First-principles data

* Ba₂MgF₆ [No. 139], under biaxial strain of +1.5% in the (001) plane, other dimensions fixed: r2SCAN calculated energy gap 7.7 eV
* AlB2-type vanadium diboride [No. 191], -1.5% uniaxial deformation along [0001]: N12 wavenumber of the lowest-lying optical phonon at the Brillouin zone centre (negative if imaginary) 505.7 cm⁻¹
* SrPt₃Si₂ [No. 191], lattice parameters set to SrPt₃Ga₂ values: r2SCAN near-Fermi-level density of states (DOS, window half-width ≈ 0.2 eV) 0.552 states/eV per atom
* MnGaAl [P42/mmc]: HSE06 magnetic moment 1.0 μB/atom
* K₂TlVSe₄ [No. 121], ε = +2% along [001], all other strain components zero: HSE06 average nearest-neighbor distance 2.646 angstrom, minimum first-shell distance around K 3.312 angstrom, first-shell K bond distance (max.) 3.312 angstrom
* AgInTe₂O₈ [No. 12]: RPA@r2SCAN ΔHf -1.0 eV per atom
* Ta₂HfSi₂C₅ [No. 156]: HSE06 ΔHf 0.0 eV per atom
* YScF₆ [No. 225], lattice parameters set to YGaF₆ values: HSE06+BSE lowest direct exciton binding energy 2.871 eV, energy of the first bright exciton 7.535 eV, n_BSE(589 nm) 1.510
* YCuMnGe2 [I-4m2], +0.75% uniaxial strain along [110]: r2SCAN+rVV10 average volume per atom 17 Å³ per atom
* ZrHf₃C₄ [No. 47], lattice parameters set to ZrNb₃C₄ values: r2SCAN near-Fermi-level density of states (DOS, window half-width ≈ 0.2 eV) 0.118 states/eV per atom
* Cs₆H₄IBr [No. 12]: r2SCAN+rVV10 average volume per atom 37 Å³ per atom
* BaLaRu₂Ge₂ [No. 99]: LDA near-Fermi-level density of states (DOS, window half-width ≈ 0.2 eV) 0.716 states/eV per atom
* Pd₃In₂S₂ [No. 166]: r2SCAN+D3(BJ) near-Fermi-level density of states (DOS, window half-width ≈ 0.2 eV) 0.406 states/eV per atom
* CaPtWO₆ [No. 149]: LDA ΔHf -2.2 eV per atom
* Cu2AgAu [P2/m]: PBEsol near-Fermi-level density of states (DOS, window half-width ≈ 0.2 eV) 0.304 states/eV per atom, average vF 10.21 10⁵ m/s, Voigt–Reuss–Hill shear modulus 41.89 GPa, polycrystalline Young's modulus (Hill) 115.2 GPa, polycrystalline Poisson's ratio ν (Hill average) 0.374, polycrystalline longitudinal elastic wave velocity vl 4.085 km s⁻¹
* La₂SnSe [No. 123]: MACE-MPA-0 (machine-learned potential) bulk modulus K 55 GPa
* LaScCN₂O₂ [No. 156]: r2SCAN+rVV10 calculated lowest direct band-gap energy E_dir 3.644 eV
* Mg₃ZnO₄ [No. 166], -0.8% uniaxial deformation along [11̄00]: PBEsol (remark: without LO-TO splitting) top zone-centre optical mode 653 cm⁻¹
* SrCaNBr [P-3m1]: rev-vdW-DF2 average volume per atom 22 Å³ per atom
* LaMnAsO₆ [No. 149], lattice parameters set to LaMnSbO₆ values: HSE06 (remark: without LO-TO splitting) top zone-centre optical mode 696 cm⁻¹
* TiTa₇ [No. 123]: PBEsol average volume per atom 18 Å³ per atom
* WSTe [No. 156]: r2SCAN+rVV10 ρ_calc 8.842 g/cc, average nearest-neighbor distance 2.522 angstrom, lattice parameter along the a axis 3.330 angstrom, unit-cell parameter c 13.44 angstrom, average of the 3 shortest interatomic distances from the W site 2.405 angstrom
* CoWF₆ [No. 148]: PET-OMat-S (machine-learned potential) (remark: without LO-TO splitting) top zone-centre optical mode 605 cm⁻¹
* Ga₄AlPSb₄ [No. 160]: r2SCAN wavenumber of the lowest-lying optical phonon at the Brillouin zone centre (negative if imaginary) 36.88 cm⁻¹
* lanthanum oxyfluoride (LaOF) [No. 129]: MACE-MPA-0 (machine-learned potential) (remark: without LO-TO splitting) top zone-centre optical mode 488 cm⁻¹
* Ba5SSe4 [Immm]: DD-PBE0 calculated lowest direct band-gap energy E_dir 3.399 eV
* Y₄PAsBiSb [No. 10]: SOGGA ΔHf -1.3 eV per atom
* ZrPd₂Sn [No. 194]: r2SCAN electron-phonon resistivity at 300 K 45 μΩ-cm
* B2AsSb [R3m], +2.4% biaxial strain in the (0001) plane: PBEsol strain energy 15.99 meV atom⁻¹, average in-plane stress (tensile positive) 6.501 GPa
* Ag₂HgHfSTe₃ [No. 8]: PET-OMAD-S (machine-learned potential) Voigt–Reuss–Hill shear modulus 8.68 GPa, polycrystalline Young's modulus (Hill) 24.36 GPa, polycrystalline Poisson's ratio ν (Hill average) 0.402, polycrystalline longitudinal elastic wave velocity vl 2.760 km s⁻¹, polycrystalline transverse sound velocity 1.116 km s⁻¹, Debye temperature from elastic wave velocities 121.0 K
* Sc₂CoAg [No. 123]: PBEsol+DMFT largest long-lived d-shell local moment in the paramagnetic state 0.431 μ_B, largest unscreened (instantaneous) d-shell local moment 1.488 μ_B, quasiparticle mass enhancement 1.423
* Li₂MgZnN₂ [No. 160], [112̄0]–[11̄00] shear strain: +4.5%: PBEsol εs 13